DFT results

Q: What does PET-OMat-S (machine-learned potential) give for orthorhombic TaIr2B4 (space group No. 71) (constrained to the TaCo2B4 lattice)?
A: The lowest optical phonon at the zone centre (negative if imaginary) is 127.1 cm⁻¹.

Task: estimate the DFT-HSE06 result for hexagonal Sr2NiAuP2 (space group No. 187).
Answer: lowest optical phonon at the zone centre (negative if imaginary) 69.30 cm⁻¹

Task: estimate the SevenNet-l3i5 (machine-learned potential) result for trigonal SrRhO6I (space group No. 149).
Answer: lowest optical phonon at the zone centre (negative if imaginary) 113.9 cm⁻¹

Task: estimate the DFT-r2SCAN result for layered antiperovskite Li7O2Br3 (space group I4/mmm).
Answer: lowest optical phonon at the zone centre (negative if imaginary) 76.12 cm⁻¹, mean electronic relative permittivity 3.273, long-wavelength refractive index (mean over directions) 1.809 and birefringence (extraordinary less ordinary index) 0.000